First-principles data

Within PET-OMAD-S+D3(BJ) (machine-learned potential), a free-standing 2D crystal of MoW3S8 (remark: doubtful: the cell and its end members may not have kept one structure) is found to have an alloy formation energy referenced to the corresponding MoS2 and WS2 sheets of -2.556 meV atom⁻¹.
A free-standing 2D crystal of MoWS4 was studied in LDA (remark: doubtful: the cell and its end members may not have kept one structure), where its alloy formation energy referenced to the corresponding MoS2 and WS2 sheets equals -1.922 meV atom⁻¹.